DFT results

K₂In₂SiGe₃O₁₂ in P1; DFT-r2SCAN; theoretical minimum vertical band gap: 3.532 eV
MnCuGa in P6₃/mmc; DFT-r2SCAN (remark: doubtful); volume: 13.6 Å³/atom
In₄NP₂As in P4̄m2; DFT-PBEsol; volume: 23.1 Å³/atom
Sn₂PbSi₅ in Cm; PET-MAD-S 1.6 (machine-learned potential) (remark: without LO-TO splitting); top zone-centre optical mode: 479 cm^-1
La₂ZnGa₃Al₄ in P4̄m2; DFT-HSE06; density of states within about 0.2 eV of the Fermi energy: 0.361 states/eV per atom
InAl₄NAs₄ in R3m, lattice parameters set to InGa₄NAs₄ values; B1WC; theoretical E_gap: 0.54 eV
HfPt2Se5Te in Cm; r2SCAN+D3(BJ); mean Hf-site bond distance (CN = 8): 2.881 Å
SrRuIrSe₆ in P312; DFT-HSE06; density of states within about 0.2 eV of the Fermi energy: 0.219 states/eV per atom
Pb₅SnS₂Te₄ in Pm; DFT-r2SCAN; theoretical E_gap: 0.73 eV
VSe₂ in R3m, pressurized to 4 GPa; r2SCAN+D3(BJ); density of states within about 0.2 eV of the Fermi energy: 0.248 states/eV per atom; average vF: 1.878 10⁵ m/s; spin polarisation near the Fermi level: -58.05 %; largest on-site spin moment: 1.027 μ_B
ZrTiSe₂Te₂ in P2/m; rev-vdW-DF2; theoretical E_gap: 0.00 eV
KNaS in P4/nmm; DFT-PBEsol; static relative permittivity: 9.0
WMnRuAl in F4̄3m; DFT (LDA); volume: 12.9 Å³/atom
Sr2RuCdO6 in C2/m; PBEsol+DMFT; largest long-lived d-shell local moment in the paramagnetic state: 1.453 μ_B; largest instantaneous d-shell moment m_inst: 2.105 μ_B; quasiparticle mass enhancement 1/Z: 2.244
TiGeSi in F222; TM; volume: 14.6 Å³/atom
TaMoCo₆ in P4/mmm; DFT-PBEsol; density of states within about 0.2 eV of the Fermi energy: 0.936 states/eV per atom; Voigt–Reuss–Hill shear modulus: 159.4 GPa; Hill-averaged Young's modulus: 402.6 GPa; single-crystal elastic constant C11: 440.6 GPa; single-crystal elastic constant C12: 205.0 GPa; single-crystal elastic constant C13: 204.4 GPa
ScInN₂ in I4₁/amd, +0.75% (001) biaxial strain; DFT-PBEsol; theoretical E_gap: 1.62 eV
Ir₂Ag₃ in R3̄m; DFT-r2SCAN; lowest zone-center optical phonon frequency (negative if imaginary): 35.87 cm^-1
W3TiRh2 in Fmm2; PET-MAD-S 1.6 (machine-learned potential); bulk modulus B: 251 GPa
HfCrAg in P4/nmm; DFT-PBEsol; volume: 16.2 Å³/atom
Tl₂Ga₂AlAs₅ in R3m; r2SCAN+SOC; density of states within about 0.2 eV of the Fermi energy: 0.015 states/eV per atom
Ga₄AlAsSb₄ in R3m; rev-vdW-DF2; density of states within about 0.2 eV of the Fermi energy: 0.035 states/eV per atom
Cd₃HgZn₂Se₆ in Cm; optPBE-vdW (remark: doubtful: the gap is so narrow that the bands may be inverted); orientationally averaged effective hole mass (harmonic average): 0.076 m₀
Pb₂Zn₂S₃Se in R3̄m; DFT-HSE06; theoretical minimum vertical band gap: 1.307 eV
Sr₂Pt₂GaGe in P4mm; DFT-HSE06 (remark: without LO-TO splitting); top zone-centre optical mode: 175 cm^-1
ScRhCuSi in F-43m, on the lattice of ScRhCuAl; DFT (LDA); density of states within about 0.2 eV of the Fermi energy: 0.535 states/eV per atom; average vF: 4.310 10⁵ m/s
BaPtCu in P6̄m2; BLYP; E_form: -0.73 eV/atom
TiPdSi in F4̄3m; DFT-HSE06; theoretical E_gap: 1.13 eV
CaInN in P4/nmm; optB86b-vdW; volume: 18.1 Å³/atom
MgIr₂Ga in P4/mmm, +0.75% (100) biaxial strain; PET-OMAD-S (machine-learned potential) (remark: without LO-TO splitting); top zone-centre optical mode: 356 cm^-1
HfZn₂ in P3̄m1; LDA (VWN); theoretical E_gap: 0.00 eV; vs measured: HfZn2 (cubic Laves, MgCu2 type, Fd-3m): band gap = 0 eV (a metal, no gap)
CdSc2O in R3m; MACE-MPA-0 (machine-learned potential); Voigt–Reuss–Hill shear modulus: 53.64 GPa; Hill-averaged Young's modulus: 138.6 GPa; single-crystal elastic constant C11: 205.4 GPa; single-crystal elastic constant C12: 91.06 GPa; single-crystal elastic constant C13: 61.62 GPa; single-crystal elastic constant C33: 169.5 GPa